* SrMgPd (P4/nmm): r2SCAN meta-GGA resistivity times mean free path along worst axis 42.0 ×10⁻¹⁶ Ω m²
* Ti2TaW6 (C2/m): r2SCAN meta-GGA resistivity times mean free path along worst axis 11.4 ×10⁻¹⁶ Ω m²
* YSc₂MgRh₄ intermetallic (No. 166): r2SCAN meta-GGA resistivity times mean free path along worst axis 16.4 ×10⁻¹⁶ Ω m²
* PdAuZnAl (P4mm): r2SCAN meta-GGA resistivity times mean free path along worst axis 8.98 ×10⁻¹⁶ Ω m²
* Cu6AuSi (P-6m2): r2SCAN meta-GGA resistivity times mean free path along worst axis 14.6 ×10⁻¹⁶ Ω m²
* PtCu₄Au₂ intermetallic (No. 139): r2SCAN meta-GGA resistivity times mean free path along worst axis 13.0 ×10⁻¹⁶ Ω m²
* La₂Rh₄Ge₃As (No. 115): r2SCAN meta-GGA resistivity times mean free path along worst axis 43.7 ×10⁻¹⁶ Ω m²
* ZrCoRhSi2 (I-4m2): r2SCAN meta-GGA resistivity times mean free path along worst axis 21.3 ×10⁻¹⁶ Ω m²
* Ba₃Pd₂As₂ (barium palladium arsenide) (No. 71): r2SCAN+rVV10 resistivity times mean free path along worst axis 307 ×10⁻¹⁶ Ω m²
* Ta4Rh5Ir4 (I4/m): r2SCAN meta-GGA resistivity times mean free path along worst axis 20.0 ×10⁻¹⁶ Ω m²
* ScZrAg₆ intermetallic (No. 25): r2SCAN meta-GGA resistivity times mean free path along worst axis 22.9 ×10⁻¹⁶ Ω m²
* Ti4IrN2 (Cmcm): r2SCAN meta-GGA resistivity times mean free path along worst axis 34.6 ×10⁻¹⁶ Ω m²